We ran r2SCAN with HSE06 band edges on Gd on Ti's site in anatase TiO2 in I41/amd (in the growth that favours it most, with chemical potentials relative to the elements of -8.31 eV for Gd and -7.8 eV for Ti) (remark: the guest's 4f shell is frozen; not checked against measurements) and found that its formation energy at the VBM for charge state +2 is 1.91 eV, its formation energy at the VBM for charge state +1 is 2.58 eV and its formation energy at the VBM for charge state 0 is 3.55 eV. When gallium-site lithium in ordered Ga₀.₅Al₀.₅Sb in P4̄m2, tetragonal (ordered alloy, under the most favorable growth conditions for the defect, Δμ_Li = -1.01 eV and Δμ_Ga = -0.41 eV relative to the elemental phases) is calculated with r2SCAN+rVV10 with HSE06 band edges + a hydrogenic model with r2SCAN's band mass (remark: not checked against measurements), the formation energy at the VBM for charge state 0 is 2.16 eV and the formation energy at the VBM for charge state -1 is 2.18 eV. We ran r2SCAN+rVV10 with HSE06 band edges + a hydrogenic model with r2SCAN's band mass on antimony-site cadmium in rhombohedral Sb₂Te₃ (at the chemical-potential limit giving the lowest formation energy, Δμ(Cd) = -1.03 eV, Δμ(Sb) = -0.33 eV (elemental references)) (remark: an unsure finite-size correction; not checked against measurements) and found that its formation energy at the VBM for charge state 0 is 0.16 eV. When cadmium-site bismuth in CdTe (at the chemical-potential limit giving the lowest formation energy, Δμ(Bi) = 0 eV, Δμ(Cd) = -0.59 eV (elemental references)) is calculated with r2SCAN+rVV10 with HSE06 band edges + a polaron self-interaction correction (remark: not checked against measurements), the formation energy at the VBM for charge state 0 is 1.41 eV.